compound & case & functional & remark & mixing energy relative to isostructural Fe2SSe and Fe2STe sheets [meV atom⁻¹] \\
\hline
Fe4S2TeSe & 2D form & rSCAN & doubtful: it includes the strain energy of another functional's geometry & -1.684 \\
Fe8S4Te3Se & 2D form & DFT (PBEsol) & doubtful: the cell and its end members may not have kept one structure & -0.052 \\